Simulation summary

Q: What does MS2 give for tetragonal Cu6 Ir1 Rh1 (space group P4/mmm) (remark: doubtful)?
A: The density of states within about 0.2 eV of the Fermi level is 0.756 states/eV per atom.